With HSE06-D3(BJ), we obtain for the band of the wag of NH2 bonded to Hf (one mode per cell) at the reacting site after the step O-HfBr3* + NH3 → O-HfBr2(NH2)* + HBr (earlier: HfBr4 binds at O-H and loses Br as HBr) on α-cristobalite SiO2(101) with a single-silanol density of 4.9 nm⁻² (cell area 1.6 nm²) (remark: not checked against measurements; the product may have lower forms; less sure, as it couples to atoms that were held) an out-of-plane IR intensity per cell of 32 km/mol.